Calculated properties

hybrid DFT (HSE06) run on monoclinic HfO2 (P21/c), La on Hf's site, net spin 2 μB at charge +1 and 1 μB at charge 0 (remark: the same atoms are lower as another defect; the host also self-traps holes; such energies were too low in their lab check) finished: vertical photoionization energy (hole release from charge +1) = 1.84 eV